Simulation summary

Formula	Space group	Case	Functional	Remark	Result
pristine Co(0001)	-	C atom (bonded to 2 H and 2 C; one of 2 alike) of intact adsorbed BuNH2, 1.19 nm⁻² coverage	r2SCAN ΔSCF on r2SCAN+rVV10 geometries	its lab check passed, but had no case like this; the hole is probably overscreened in this small cell	E_B(C 1s) (E_F = 0, calibrated to one experimental line) 284.96 eV
pristine Ir(111)	-	ordered monolayer of the phosphonic acid C18H39O3P (R-PO(OH)2 → RPO3* + H2, R = octadecyl), coverage 5.24 molecules nm⁻², 1 per surface cell	rev-vdW-DF2	not checked against measurements	φ (uncoated substrate) 5.79 eV
V_As near the Al₀.₂₅Ga₀.₇₅As/GaAs(001) interface, with the Al₀.₂₅Ga₀.₇₅As pseudomorphic	-	in the Al₀.₂₅Ga₀.₇₅As, 7.8 Å away from interface 2, site bonded to 1 aluminum and 3 gallium atoms	TASK	one site in one model; shallow levels aren't counted	thermodynamically stable charge state for E_F at the GaAs valence band maximum 1 e; stable charge state for the Fermi level at the GaAs conduction band minimum -3 e
α-cristobalite SiO₂(101) with a single-silanol density of 4.9 nm⁻²	-	band of the O-H stretch of OH bonded to Hf and Zr (one mode per cell) at the reacting site after the step Zr-O-H* + Hf(NMe2)4 → Zr-O-Hf(NMe2)3* + HNMe2 (earlier: ZrCl4 binds at O-H and loses Cl as HCl, then H2O replaces the grafted group's Cl with OH, releasing HCl (three times)), 1.6 nm² supercell	r2SCAN+rVV10	such values missed their lab check in r2SCAN+rVV10; the product may have lower forms	band position (harmonic approximation) 3825 cm^-1; ν_anh (Morse estimate) 3637 cm^-1; harmonic frequency with H replaced by D 2786 cm^-1
aluminum nitride (AlN)	-	substitutional palladium on the aluminum site (Pd_Al), charge +1, spin 1, about C3v symmetry, nucleus: Pd with 4 N at 2.00 to 2.05 Å, part of the defect and with the most spin	HSE06 hybrid DFT	transition-metal guests' couplings missed their lab check; the orbital term is left out, and may be large	¹⁰⁵Pd axial hyperfine constant b (with A∥ = a + 2b) 25.1 MHz
substitutional O on the site of a threefold N with two Si and one Ga neighbours, near the Si₃N₄/polar Al₀.₂₅Ga₀.₇₅N interface	-	within amorphous Si₃N₄, 1.3 Å from interface 1 (Al₀.₂₅Ga₀.₇₅N (0001), metal face, against Si₃N₄)	HSE06 hybrid DFT	one site in one model	M_tot (spin) for charge state 0 0.00 μB; shortest bond length of the O atom, to Si, charge state 0 1.674 Å; IAO charge of the O atom, charge state 0 -0.84 e
ligand redistribution Rh(C₂H₅)₂Cl(g) + Zn(C₂H₅)₂(g) → Rh(C₂H₅)₃(g) + Zn(C₂H₅)Cl(g)	-	-	ωB97M-V//ωB97X-D3(BJ)	not checked against measurements	reaction enthalpy ΔH_r (298 K) -50.6 kJ mol⁻¹; Gibbs free energy of the products relative to the reactants at 100 °C and 1 bar -46.7 kJ mol⁻¹; Gibbs free energy of the products relative to the reactants at 200 °C and 1 bar -45.9 kJ mol⁻¹; Gibbs free energy of the products relative to the reactants at 300 °C and 1 bar -45.1 kJ mol⁻¹; Gibbs free energy of the products relative to the reactants at 400 °C and 1 bar -44.3 kJ mol⁻¹
amorphous In-Zn oxide (In:Zn = 2:1)	-	O atom (bonded to 3 In and 1 Zn; 3.68 Å from the defect) at an O vacancy holding one H (charge +1; as H on metal; the missing O was bonded to 3 In; nearest metals In at 2.1 Å, In at 2.2 Å, In at 2.5 Å, Zn at 3.1 Å and Zn at 3.1 Å)	r2SCAN meta-GGA	such values missed their lab check; a learned potential made the glass	NQCC C_Q for ¹⁷O 3.82 MHz; quadrupole asymmetry parameter η 0.70
bare β-Si3N4(0001)	-	N atom (in C6H14NSi; bonded to 2 C and Si) of reacted SiH3(NiPr2) (split into C6H14NSi (on N and Si), H (on Si) and 2 × H (on N)), coverage 0.67 per nm²	r2SCAN ΔSCF on r2SCAN+rVV10 geometries	its lab check passed, but had no case like this; the surface is metastable, as it has a lower form; other products may be lower	binding energy E_b of the nitrogen 1s level with respect to the vacuum level of the surface without adsorbates (calibrated to one measured line) 403.42 eV; N 1s BE shift from the substrate signal 0.78 eV; initial-state contribution to the N 1s core-level shift relative to the substrate peak 0.39 eV; ΔBE_final(N 1s) vs. substrate peak 0.39 eV
amorphous indium-gallium oxide (1:2 In:Ga)	-	Ga atom (bonded to 4 O; 3.68 Å from the defect) at an O vacancy (charge +2; the missing O was bonded to 2 In and 1 Ga; nearest metals Ga at 2.1 Å, In at 2.2 Å, In at 2.4 Å, Ga at 2.9 Å and Ga at 3.4 Å)	r2SCAN meta-GGA	not checked against measurements; a learned potential made the glass; without the cell's charged background, about 0.2 eV higher per unit of positive charge; with the core hole its sign may differ	Ga 1s binding energy shift in the initial-state approximation, relative to the Ga mean in the pristine film 0.02 eV; initial-state ΔBE(Ga 1s) vs. the same atom without the defect 0.04 eV
α-aluminum oxide	-	silver interstitial (Agᵢ), charge 0, spin 1/2, about C3 symmetry, nucleus: Al with 3 O at 1.78 Å and 1 Ag at 2.17 Å, with the most spin	PBEsol on HSE06 geometries	this charge is never the stable one; the isotropic part lacks core polarization	isotropic ²⁷Al HFCC 1015 MHz; ²⁷Al anisotropic hyperfine constant b (A∥ = a + 2b) 26.3 MHz
4H-SiC	P63mc	Ag on Si's site, 4H polytype, charge +1, spin 1, on the hexagonal site of Si, about C1 symmetry, nucleus: Si with 4 C at 1.86 to 1.89 Å, 1.86 Å from the atom with the most spin	HSE06 hybrid DFT	-	net unpaired spin inside the atomic Voronoi polyhedron 0.007 electrons; PAW-sphere s spin population of the atom -0.003 electrons; N_p↑ − N_p↓ in the atom's PAW sphere -0.006 electrons; N_d↑ − N_d↓ in the atom's PAW sphere 0.009 electrons
anatase TiO₂(101) fluorinated to 10.3 F per nm²	-	reaction Ti(HCOO)2* + F* + HCOOH(g) → Ti(HCOO)3* + HF(g) at a top Ti atom (originally bonded to 4 O and 2 F), surface unit cell of 1.16 nm²	RPBE//r2SCAN+rVV10	not checked against measurements	ligand-uptake reaction energy 0.78 eV
near-interface N vacancy in Al₂SiO₅/GaN(0001)	-	6.2 Å into the GaN from interface 2, the N face, (000-1), of GaN against Al2SiO5, total charge +2, reaction: H in the N vacancy → the vacancy + H on a nearby anion	r2SCAN + harmonic transition-state theory	one path at one site in one model; the products have a lower arrangement; only H's modes are counted; no tunnelling; not checked against measurements	reverse-rate isotope ratio, H over D, at T = 125 °C 4.0; reverse-rate isotope ratio, H over D, at T = 400 °C 2.4
(010)-oriented β-Ga₂O₃ with a hydroxylated surface (terminal OH: 5.8 × 10¹⁴ cm⁻², bridging OH: 5.8 × 10¹⁴ cm⁻²)	-	surface Ga atom (bonded to 3 O, and to N of the adsorbate; 1.6 Å below the adsorbate-free surface's top heavy atom) beside the adsorbed product of the step OH* + N2H4 → NHNH2* + H2O, 0.73 nm⁻² coverage	PBEsol ΔSCF on r2SCAN+rVV10 geometries	its lab check passed, but had no case like this; its calibration, in a metal, may not carry over; the product may have lower forms	binding energy E_b of the gallium 2p3/2 level with respect to the vacuum level of the surface without adsorbates (calibrated to one measured line) 1122.17 eV
rhombohedral bismuth(III) selenide	#166	substitutional niobium on the bismuth site (Nb_Bi)	DD-RSH-CAM	a further charge may be stable; this method missed its lab check	upper limit of the stable charge-state range 2 e; minimum stable charge q_min 0.00 e
bare Mo(110)	-	N atom (bonded to 2 C and Mo, and to Mo of the surface; one of 3 alike) of intact adsorbed Mo(NMe2)4, coverage 0.89 per nm²	r2SCAN ΔSCF on r2SCAN+rVV10 geometries	not checked against measurements; partly dissociated, with a bond stretched by over 18%	core-level N 1s binding-energy shift (relative to N bonded to 2 C and Mo in gaseous Mo(NMe2)4, after adding the adsorbate-free surface's work function) 0.03 eV; initial-state part of the N 1s shift (relative to N bonded to 2 C and Mo in gaseous Mo(NMe2)4, after adding the adsorbate-free surface's work function) 2.16 eV; final-state (screening) part of the N 1s shift (relative to N bonded to 2 C and Mo in gaseous Mo(NMe2)4, after adding the adsorbate-free surface's work function) -2.13 eV
•Ge≡Ge3 defect near the GeO₂/Ge(001) interface	-	0.9 Å into the Ge from interface 1, total charge 0, reaction: Ge-H → bare Ge + H in a nearby bond	r2SCAN + harmonic transition-state theory	one path at one site in one model; only H's modes are counted; no tunnelling; not checked against measurements	ratio of forward rate constants for H and D, k_f(H)/k_f(D), at 125 °C 1.8; ratio of forward rate constants for H and D, k_f(H)/k_f(D), at 400 °C 1.6; reverse-rate isotope ratio, H over D, at T = 125 °C 1.5; reverse-rate isotope ratio, H over D, at T = 400 °C 1.4
amorphous indium-gallium oxide (1:5 In:Ga)	-	O atom (bonded to 3 Ga; 2.54 Å from the defect) at interstitial H (charge -1; as H on metal; nearest metals Ga at 1.6 Å, In at 2.1 Å, Ga at 3.0 Å, Ga at 3.0 Å and Ga at 3.3 Å)	LAK on r2SCAN geometries	such values missed their lab check; a learned potential made the glass; usually not the lowest form at this charge	NQCC C_Q for ¹⁷O 5.56 MHz
ruthenium(IV) oxide (RuO₂)	#136	C trapped at a vacancy of O, C adjacent to 3 Ru	r2SCAN+rVV10 on rescaled r2SCAN geometries	not checked against measurements; run without spin, though r2SCAN would give the crystal moments	ZPE-uncorrected E_bind(C_i–vacancy) with attraction taken as positive 2.76 eV; E_b(C–vacancy) for interstitial C (positive = bound, incl. r²SCAN ZPE) 2.84 eV
orthorhombic (oIII, Pca2_1) Hf₀.₅Zr₀.₅O₂ with 3.12% of its oxygen sites left vacant without charge compensation	-	0% biaxially strained (111) film, disorder represented by a single Hf₁₆Zr₁₆O₆₂ SQS, concerted polarization flip, polar and spacer layers exchanging roles	DFT-LDA	the same calculation in r2SCAN+rVV10 missed its lab check; real films switch at far lower fields	theoretical intrinsic coercivity from the steepest slope of the polarization-reversal path, forward 15.6 MV/cm; E_c,int from the path's maximum slope, backward direction 11.4 MV/cm
the gas-phase protolysis Nb((CH3)3CN)(N(CH3)2)3 + N2H4 → Nb((CH3)3CN)(N(CH3)2)2(NH2NH) + HN(CH3)2	-	-	ωB97X-D3(BJ)	-	ΔS_r(T = 298 K, P = 1 bar) 9.9 J/(mol K); ZPE correction to ΔH_rxn 1.1 kJ mol⁻¹
bare Ge(100), with buckled dimers (p(2×2))	-	C atom (in C4H10Ga; bonded to 3 H and C; one of 2 alike) of reacted GaEt3 (split into C4H10Ga (on Ge) and C2H5 (on Ge)), coverage 0.78 per nm²	r2SCAN+rVV10	other products may be lower	min. C-H bond distance 1.09 Å; longest C–H bond 1.10 Å; C-C bond distance 1.52 Å; z − z(top heavy atom of the adsorbate-free surface) 2.9 Å
freestanding (010)-oriented Hf₀.₅Zr₀.₅O₂ thin film 6 cation layers thick, cut from the ferroelectric orthorhombic Pca2_1 phase	-	[001] polar axis, Hf and Zr on alternating atomic planes, H₂O adsorbed on both surfaces at 4 per 27 Å² each	HSE06 on r2SCAN+rVV10 geometries	not checked against measurements; the bare film is only metastable; some molecules are loosely bound and turn easily; sensitive to the arrangement of H	change in ionization potential relative to the bare film (from the bulk VBM, averaged over both surfaces) 0.19 eV
water-induced In–P bond scission in aqueous In(OH)₂(H₂O)-PH₂ (a molecular model of InP)	-	hydrolytic cleavage in neat water with 2 additional explicit waters	PBE0-D3(BJ)/SMD//B3LYP-D4	this method missed its lab check; includes the metal's uptake of water; the metal may hold too few waters	Gibbs energy ΔG of the post-reactive complex relative to the reactants at infinite separation (25 °C) 38.5 kJ mol⁻¹
interfacial Hf at coincident Mo(110)/Ru(0001)	-	replacing one Mo atom 1.2 Å from the interface, one solute per 1.05 nm², 15:16 commensurate surface cells, twist angle 24.7°, in-plane strains of 3% and 0.9% in Ru	r2SCAN meta-GGA	not checked against measurements; an idealized interface, with no sites tried inside the Ru	segregation energy ΔE_seg from a bulk Mo substitutional site (negative if bound) -0.28 eV
elementary step SiH₃Cl* → SiH₃* + Cl* on the Cl-precovered (9.5 per nm²) Si-terminated NiSi₂(111) surface	-	1.15 nm² surface supercell	harmonic transition-state theory on RPBE//rev-vdW-DF2	the surface itself rearranges; the layer rearranges into a higher form than its reference, and a lower one may exist	log10 k_b (s⁻¹ per site, unit coverages) at 300 °C -0.7; log₁₀ of the reaction probability per gas-surface collision at 300 °C, without blocking by the layer -42.3
O diffusion along the coincidence interface of Mo(110) with TiN(001)	-	12:10 surface unit cells, twist angle 26.2°, in-plane strain in TiN of -1.9% and -4.1%	RPBE	the same calculation in r2SCAN missed its lab check; an idealized interface	energy change on segregation from the lowest-energy site in bulk Mo (negative if energetically favourable) -2.46 eV
ligand redistribution ReF₆(g) + SiCl₄(g) → ReClF₅(g) + SiCl₃F(g)	-	-	PBE0-D3(BJ)//ωB97X-D3(BJ)	not checked against measurements; strong spin-orbit coupling is left out	reaction enthalpy ΔH_r (298 K) -42.2 kJ mol⁻¹
aqueous oxidation of the Si-H bond of Si(GeH₃)₃-H (a SiGe cluster model) by H₂O₂ with NH₃	-	stepwise oxidation mechanism, with 3 additional explicit waters, etchant as a preformed complex at 1 M	ωB97M-V/SMD//B3LYP-D4	this method missed its lab check; probably too high, as this functional overestimates saddles with a long O-O bond	relative electronic energy of TS2 (H-O forming, Si-H breaking, O-O breaking, H transfer) vs. separated reactants 66.1 kJ mol⁻¹
monoclinic HfO2	P21/c	Si on Hf's site next to a vacancy of O, on the O site with 3 Hf neighbours at a mean 2.08 Å, net spin 0 μB at charge +2 and 1 μB at charge +1	r2SCAN meta-GGA	one charge is never the lowest (negative U); the host also self-traps holes; such values missed their lab check	FWHM at 0 K of the luminescence from hole capture by a centre of charge +1 0.49 eV
gas-phase ligand exchange MoH2(EtCp)2 + AlH3 → MoH3(EtCp) + AlH2(EtCp)	-	-	PBE0-D3(BJ)//ωB97X-D3(BJ)	not checked against measurements	ΔH_TS (298 K, singlet, step 1 of 2, vs. separated reactants) 71.2 kJ mol⁻¹